The nitrogen-silicon pair (N_O–Si_Al) in α-alumina (charge 0) was studied in DFT (r2SCAN) (remark: such values missed their lab check, which had only other elements), where its initial-state Al 2p binding-energy shift from the perfect crystal (one atom 2.2 Å from the defect's centre) equals -0.42 eV, its initial-state Al 2p binding-energy shift from the perfect crystal (one atom 2.4 Å from the defect's centre) equals -0.50 eV, its initial-state Al 2p binding-energy shift from the perfect crystal (one atom 2.6 Å from the defect's centre) equals -0.40 eV and its initial-state Al 2p binding-energy shift from the perfect crystal (one atom 3.2 Å from the defect's centre) equals 0.07 eV.
Within DFT (r2SCAN), the sulfur-vacancy pair (S_N–V_Al) in wurtzite aluminum nitride [P63mc] (charge -2) (remark: such values missed their lab check, which had only other elements) is found to have an initial-state Al 2p binding-energy shift from the perfect crystal (one atom 2.6 Å from the defect's centre, the lower in value of 2 sorts there) of -0.58 eV, an initial-state Al 2p binding-energy shift from the perfect crystal (one atom 2.6 Å from the defect's centre, the higher in value of 2 sorts there) of -0.50 eV, an initial-state Al 2p binding-energy shift from the perfect crystal (one atom 2.7 Å from the defect's centre) of -0.56 eV, an initial-state Al 2p binding-energy shift from the perfect crystal (one atom 2.9 Å from the defect's centre) of -1.02 eV, an initial-state Al 2p binding-energy shift from the perfect crystal (mean over 4 atoms 3.2 Å from the defect's centre) of -1.31 eV and an initial-state Al 2p binding-energy shift from the perfect crystal (mean over 2 atoms 3.5 Å from the defect's centre) of -1.17 eV.